Calculated properties

[r2SCAN ΔSCF on r2SCAN+rVV10 geometries] clean W(110), surface W atom (bonded to 10 W, and to Mo and Cl of the adsorbate; 0.1 Å below the adsorbate-free surface's top heavy atom) beside the adsorbed product of the step MoO2Cl2 → MoOCl2* + O*, coverage 0.88 per nm² (remark: its lab check passed, but had no case like this; the product may have lower forms): core-level W 4f7/2 binding energy (from the Fermi level, calibrated to one measured line) = 31.12 eV, core-level W 4f7/2 binding-energy shift (relative to the substrate's own line) = -0.27 eV, initial-state part of the W 4f7/2 shift (relative to the substrate's own line) = -0.23 eV, final-state (screening) part of the W 4f7/2 shift (relative to the substrate's own line) = -0.04 eV